formula; symmetry; system; theory; result
delafossite PdCoO2; R-3m; +3.6% shear strain between [11-20] and [1-100]; r2SCAN; "mean distance to the nearest neighbour 1.912 Å; shortest distance from O to its first shell of neighbours 1.882 Å; longest distance from O to its first shell of neighbours 1.999 Å"
Ti2GeN; P63/mmc; -; RPA@r²SCAN; formation energy -1.20 eV per atom